formula; space group; system; method; mean E_B(Pd 3d5/2) with the core hole included [eV]; site-to-site spread in Pd 3d5/2 binding energy (max − min) [eV]
CaGeLuPd6; P21/m; element: Pd; r²SCAN, with a core hole; 336.25; 0.16